At the PBEsol level, Ge₇C [P3m1] (ε_biax = -1.6% in the (0001) plane) shows an E_strain of 6.340 meV/atom and a mean biaxial stress (tension positive) of -3.083 GPa.

At the PET-OMat-S (machine-learned potential) level, Fe₂Rh₃In [P3̄m1] (ε_biax = -0.5% in the (112̄0) plane) shows an E_strain of 0.636 meV/atom and a mean biaxial stress (tension positive) of -1.398 GPa.

According to PET-MAD-S 1.6 (machine-learned potential), Al3B5As8 [Cm] (-2% biaxial strain in the (010) plane) has an E_strain of 9.383 meV/atom and a mean biaxial stress (tension positive) of -4.535 GPa.

At the PET-OMat-S+D3(BJ) (machine-learned potential) level, AsSI [Pnma] (ε_biax = -1% in the (001) plane) shows an E_strain of 1.087 meV/atom and a mean biaxial stress (tension positive) of -0.623 GPa.